Simulation summary

compound & symmetry & system & method & result \\
\hline
α-quartz silicon(IV) oxide & - & pair made of Si-site Ge and Si-site C, charge +1, spin 1/2, about C1 symmetry, nucleus: O with 2 Si at 1.60 to 1.62 Å, 2.57 Å from the atom with the most spin & DD-PBE0 on HSE06 geometries & ¹⁷O A_iso -4.70 MHz; axial component of the ¹⁷O hyperfine tensor, (A∥ − A_iso)/2 -7.52 MHz; ¹⁷O NQCC -5.50 MHz; atomic spin population (Voronoi partitioning) 0.036 electrons \\
α-Al2O3 & R-3c & Ge on Al's site next to a vacancy of O, charge 0, spin 1/2, about C1 symmetry, nucleus: O with 4 Al at 1.86 to 1.99 Å, 3.82 Å from the atom with the most spin & DD-PBE0 on HSE06 geometries & ¹⁷O A_iso -31.9 MHz; axial component of the ¹⁷O hyperfine tensor, (A∥ − A_iso)/2 -3.68 MHz; ¹⁷O NQCC 2.40 MHz; atomic spin population (Voronoi partitioning) 0.035 electrons \\
monoclinic hafnium(IV) oxide & - & interstitial Fe atom, charge +1, spin 3/2, about Ci symmetry, nucleus: O with 4 Hf at 2.16 to 2.26 Å, 3.11 Å from the atom with the most spin, mean of 2 alike & PBEsol on HSE06 geometries & ¹⁷O A_iso 1.17 MHz; axial component of the ¹⁷O hyperfine tensor, (A∥ − A_iso)/2 -0.17 MHz; atomic spin population (Voronoi partitioning) -0.009 electrons \\